First-principles data

HSE06 (partly with r2SCAN force constants) + T-matrix and Boltzmann transport gives Al_C in 4H-SiC (polytype 4H, C h-site, defect charge +1, spin 2S = 2, no carrier-phonon scattering, orientational average) (remark: the same calculation in r2SCAN missed its lab check on dopants that give free carriers; the defect's scattering is probably a little low; leaves out scattering by the defect's spin or reorientation; from a small supercell, whose images affect the defect strongly) a defect concentration n_d that lowers κ_L by 10% at 300 K of 1.8e+18 cm^-3 and a defect concentration n_d that lowers κ_L by 50% at 300 K of 3.8e+19 cm^-3.